Simulation summary

harmonic transition-state theory on RPBE//rev-vdW-DF2 predicts that Rh(hfac)(CO)2* → Rh(CF3C(O)CC(CF3)O)(CO)2* + H* on Rh(211) + 5.6 CO/nm² (1.78 nm² cell, hfac: hexafluoroacetylacetonate) (remark: may be too fast, as any rise to the separated fragments isn't counted; the reactant is unbound in this method, so this means little) has a log10 of the forward rate constant in s⁻¹ at 200 °C of 3.6, a log10 of the forward rate constant in s⁻¹ at 300 °C of 5.4 and a log10 of the forward rate constant in s⁻¹ at 400 °C of 6.7.
rev-vdW-DF2 on r²SCAN+rVV10 geometries predicts that the reaction Si-N + H2 → Si-H + H-N of one molecule with one Si-N bond in amorphous Hf2Si2O5N2 (at one 1.74 Å bond picked as typical, with the attacked Si bonded to 1 O and 3 N, and the leaving N to 2 Si and 1 Hf at angles of 91° and 138° to the bond) (remark: not checked against measurements; a learned potential made the glass; the search is unsure in glasses with a metal) has an initial-state energy (molecule next to the bond) referenced to the free gas and the bare glass of -0.16 eV.
r²SCAN gives In_Zn in orthorhombic MgZnO2 in No. 26 (ordered alloy) a Bader charge of the In atom in charge state +1 of 1.83 e.
harmonic transition-state theory on RPBE//rev-vdW-DF2 gives the decomposition of CH2* to CH* + H* over Al/Rh-terminated RhAl(110) in the presence of coadsorbed Al(CH3) (5.9 nm⁻²) (lateral cell area: 1.01 nm²) (remark: the surface itself rearranges; only an estimate, as no saddle converged) a log10 of the forward rate constant in s⁻¹ at 200 °C of -2.3, a log10 of the forward rate constant in s⁻¹ at 300 °C of 0.4 and a log10 of the forward rate constant in s⁻¹ at 400 °C of 2.3.
PBEsol + Landauer transport predicts that Mo at the symmetric (11-21)[1-100] tilt GB in Ru (hcp) (dopant on Ru site, 2.39 dopant atoms/nm²) (remark: the same calculation in r2SCAN missed its lab check on pure metals' clean boundaries; may not be converged) has a change in specific resistance relative to the clean grain boundary of 0.042 fΩ m², a specific resistance of 0.439 fΩ m², an average reflection probability R of 40.7 % and a Landauer–Büttiker conductance per unit area of 0.9255 ×10¹⁵ S/m².
ωB97M-V//ωB97X-D3(BJ) gives the gas-phase dissociation Se(NEtMe)2 → Se(NEtMe) + NEtMe (remark: not checked against measurements) a bond dissociation energy at 0 K of 1.74 eV.
r²SCAN ΔSCF gives a Zn atom (neighbours O at 1.95, 1.96 and 2.00 Å; H at 1.66 Å; nearest metal Zn at 2.76 Å; 1.66 Å from the defect) at an O vacancy holding one H (charge +1; as H on metal; the missing O was bonded to 1 Ga and 3 Zn; nearest metals Zn at 1.8 Å, Zn at 2.0 Å, Zn at 2.3 Å, Ga at 2.9 Å and Zn at 3.4 Å) in amorphous 2:1:3 indium-gallium-zinc oxide (remark: not checked against measurements; a learned potential made the glass; without the cell's charged background, about 0.2 eV higher per unit of positive charge) a Zn 2p core-level shift (CLS) from the mean Zn binding energy in the pristine film of -0.21 eV.
HSE06 ΔSCF on r²SCAN+rVV10 geometries predicts that a C atom (bonded to H and 2 C; one of 3 alike) of intact adsorbed pyridine on hydroxylated monoclinic HfO2(001), with 7.6 bridging OH per nm² (coverage 0.95 per nm²) (remark: not checked against measurements) has a ΔBE(C 1s) relative to C bonded to H and 2 C in gas-phase pyridine, 3-atom average of -0.07 eV.
r²SCAN predicts that one He atom captured by the Al monovacancy in tetragonal TiAlN2 in No. 141 (He coordinated by 6 N + 4 Al, with an Ti_Al antisite) (remark: rough, from a coarse k-mesh) has a trace of the relaxation volume tensor of 1.5 Å3.
CCSD(T)//ωB97X-D3(BJ) predicts that the gas-phase dissociative ionization e⁻ + OsOCl4 → OsCl4⁺ + O + 2 e⁻ (remark: not checked against measurements; some of this molecule's thresholds have a large triples correction) has an Eth (thermochemical, 0 K) of 13.85 eV.
r²SCAN predicts that an O atom (neighbours Ga at 1.89 Å (which has 4 O), Zn at 1.91 Å (3 O), Zn at 2.08 Å (4 O), Zn at 2.11 Å (4 O); 2.95 Å from the defect) at an O vacancy holding one H (charge +1; as H on metal; the missing O was bonded to 1 Ga and 2 Zn; nearest metals Ga at 1.8 Å, Zn at 1.9 Å, Zn at 2.6 Å, Zn at 3.4 Å and Ga at 3.4 Å) in amorphous Ga-Zn oxide (Ga:Zn = 1:2) (remark: such values missed their lab check; a learned potential made the glass) has a C_Q (e²qQ/h) of ¹⁷O of 2.15 MHz and an asymmetry parameter of the nuclear quadrupole interaction of 0.81.
PBEsol on r²SCAN+rVV10 geometries predicts that a free-standing α-PbO2-type (Pbcn) GeO2(110) slab with 2 cation layers (indices defined for lattice constants 4.3, 5.3, 4.8 Å, nothing adsorbed) (remark: not checked against measurements) has a surface energy σ (mean of both faces) of 1.17 J/m², a total energy minus that of the bulk rutile (P42/mnm) phase of 694.8 meV per cation, a bulk energy of the corresponding polymorph with respect to rutile (P42/mnm) of 98.0 meV per cation and a magnitude of the vacuum potential step across the slab of 0.00 eV.